Calculations on orthorhombic AlInBP3 [No. 31] with DFT-PBEsol yield a mean electron effective mass of 0.36 m_e.

With DFT-r2SCAN, we obtain for monoclinic Nb2NaScO7 [No. 5] (remark: doubtful) a mean electron effective mass of 2.32 m_e.

With SCAN, we obtain for monoclinic AlInPSb [No. 9] (remark: doubtful) a mean electron effective mass of 0.09 m_e.

With DFT-r2SCAN, we obtain for rhombohedral ordered MgSe0.5Te0.5 [No. 166] a mean electron effective mass of 0.26 m_e.

With DFT-HSE06, we obtain for rhombohedral BiTlLiCs [No. 160] a mean electron effective mass of 0.26 m_e.

With DFT (LDA), we obtain for monoclinic BiSc2SbSe6 [No. 8] (remark: doubtful) a mean electron effective mass of 0.76 m_e.

Calculations on tetragonal Au2Ba5O8 [No. 139] with DFT-r2SCAN yield a mean electron effective mass of 0.58 m_e.

Calculations on tetragonal Al8In2N8SbAs [No. 81] with DFT-HSE06 yield a mean electron effective mass of 0.23 m_e.

Calculations on tetragonal Ba2PbSr3B2N6 [No. 107] with DFT-r2SCAN yield a mean electron effective mass of 0.75 m_e.

Calculations on tetragonal Al2CuAgS4 [No. 121] with r2SCAN+D3(BJ)-ATM yield a mean electron effective mass of 0.25 m_e.

Calculations on rhombohedral SnMnAg2Br6 [No. 148] with DFT-PBEsol yield a mean electron effective mass of 1.02 m_e.

Calculations on YAgSn2S4 [P2/m] with DFT-PBEsol (remark: doubtful) yield a mean electron effective mass of 0.33 m_e.

Calculations on trigonal ZnCdMg2O4 [No. 156] with DFT-r2SCAN yield a mean electron effective mass of 0.31 m_e.

With r2SCAN+SOC, we obtain for tetragonal LaBaS2F [No. 129] a mean electron effective mass of 0.51 m_e.

With DFT (LDA), we obtain for an isolated sheet of monoclinic SnZrS4 [No. 12] (1 layer) a mean electron effective mass of 0.75 m_e.

With sX-LDA, we obtain for tetragonal Cd2RaP2 [No. 139] a mean electron effective mass of 0.29 m_e.

Calculations on orthorhombic SrSbO2Cl [No. 63] with DFT (LDA) yield a mean electron effective mass of 0.68 m_e.

With DFT-PBEsol, we obtain for rhombohedral Bi2CdK4 [No. 166] a mean electron effective mass of 0.17 m_e.

With r2SCAN+D4, we obtain for monoclinic CuLaO3 [No. 14] (remark: doubtful) a mean electron effective mass of 4.19 m_e.

Calculations on orthorhombic PtKRbTe2 [No. 44] with DFT-PBEsol (remark: doubtful) yield a mean electron effective mass of 0.40 m_e.

Calculations on monoclinic InSeO3F [No. 11] with DFT (LDA) yield a mean electron effective mass of 0.57 m_e.

With r2SCAN+SOC, we obtain for monoclinic Rh2Cs2SeS3 [No. 8] (remark: doubtful) a mean electron effective mass of 0.41 m_e.

Calculations on tetragonal MnK2Cl4Br2 [No. 139] with DFT-PBEsol yield a mean electron effective mass of 0.66 m_e.

With vdW-DF-cx, we obtain for a sheet of ZrSe2 [R-3m] (3 layers) (remark: doubtful) a mean electron effective mass of 0.36 m_e.